[ωB97X-D3(BJ)] the reactant complex of the gas-phase protolysis SiH2I2 + HN(CH3)2 → SiH2IN(CH3)2 + HI, singlet: Si-I distance (bond that the reaction breaks) = 2.45 Å, Si-I Mayer bond order (bond that the reaction breaks) = 1.06, H-N distance (bond that the reaction breaks) = 1.02 Å, H-N Mayer bond order (bond that the reaction breaks) = 0.95, Si-N distance (bond that the reaction forms) = 2.19 Å, Si-N Mayer bond order (bond that the reaction forms) = 0.44